Computed values

Compound; Symmetry; Theory; Calculated energy band gap [eV]
In3Ga2P5; R3m; HISS; 1.8